* NaBi2NbO6 in P21/c: HSE06 calculated bandgap energy 3.55 eV
* Bi2YInO6 in Pc, monoclinic: r2SCAN atomic volume 14.8 Å3/atom
* PrCuSb2(100) surface in P4/nmm, tetragonal, thickness t = 4.3 Å: PBEsol ⟨dNN⟩ 2.758 angstrom, slab thickness between the outermost nuclei 3.214 angstrom, min. internuclear distance 2.569 angstrom
* K2Li2ThS4(010) surface in C2/m, monoclinic, thickness t = 8.2 Å: GAM electron affinity 3.00 eV
* Sr2AuN(110) surface in P2_1/m, monoclinic, thickness t = 8.9 Å: HISS calculated bandgap energy 0.49 eV
* BaSrCrO4 in P21/m, (010) surface, 11.5 Å film: HSE06 IP 4.79 eV
* BaSr2Au6, thin (10-10)-oriented layer, ~7 Å thick ({11-20} of the parent hexagonal lattice): HSE06 average DOS within approximately ±0.2 eV of the Fermi level 0.198 states/eV per atom
* Pt4SeS5Te2 in P1, triclinic: rVV10 atomic volume 21.1 Å3/atom
* Bi2O2Te in I4/mmm, tetragonal, Mn incorporated on the Bi sublattice, substitution level 1/10: r2SCAN energy of substitution -0.94 eV
* Li2CaBr4(110) surface in C2/m, monoclinic, thickness t = 4.0 Å: r2SCAN IP 7.20 eV
* Hf3TaNi2 in Fmm2, orthorhombic, neutral Hf-on-Ni antisite defect, relative to the pure elements, supercell of 36 atoms: r2SCAN formation energy E_f 2.54 eV
* YAgSe2(11-20) surface in P-3m1, trigonal, thickness t = 8.0 Å: HISS calculated min. direct gap 3.039 eV
* TlInSe in C2/m, monoclinic: PET-OMat-S (machine-learned potential) (remark: without LO-TO splitting) highest optical phonon frequency at Γ 125 cm-1
* NiSi2 in Fm-3m, Bi substituting for Ni, 1 in 16: SevenNet-0 (machine-learned potential) energy of substitution 4.40 eV
* AuCu3 in I4/mmm, tetragonal, neutral Cu vacancy (site 1 of 2), 32-atom supercell, Cu-rich conditions: BEEF-vdW (remark: doubtful: it includes the strain energy of another functional's geometry) formation energy E_f 0.53 eV
* Mo5S6Se4 in Cm, monoclinic, two-dimensional (2D) nanosheet, 2L: HISS electron affinity 4.24 eV
* Zr3AlCN in P-3m1, trigonal, neutral Zr vacancy (next to 3 C), relative to the pure elements, supercell of 36 atoms: HSE06 (remark: doubtful: it includes the strain energy of another functional's geometry) formation energy E_f 6.04 eV
* In2AlAs3 in C2221, Ge substituting for As (next to 2 Al and 2 In), 1 in 12: optB86b-vdW calculated energy gap between occupied and unoccupied states 0.000 eV
* CrNi4(110) surface in I4/m, tetragonal, thickness t = 11.7 Å: optB88-vdW (remark: doubtful: it includes the strain energy of another functional's geometry) surface energy γ 3.06 J/m²
* W2Mo3S4Se6 in Cm, monoclinic, neutral S-on-Se antisite defect (site 6 of 6), relative to the pure elements, supercell of 30 atoms: SevenNet-l3i5+D3(BJ) (machine-learned potential) formation energy E_f -0.54 eV
* SrMgH4 in Cmc2_1, orthorhombic, K incorporated on the Sr sublattice, 25% K-doped: HSE06 calculated maximum gap around the Fermi energy 3.418 eV, calculated energy gap between occupied and unoccupied states 0.000 eV
* RbAlS2 in C2/c, monoclinic: LDA calculated bandgap energy 3.28 eV
* BaSr4Au2O8 in I4/mmm, tetragonal: r2SCAN electron effective mass m* 0.53 m_0
* Zr4CuC2N in R-3m, rhombohedral, neutral Zr vacancy (3-fold site), 32-site supercell: LDA average DOS within approximately ±0.4 eV of the Fermi level 0.497 states/eV per atom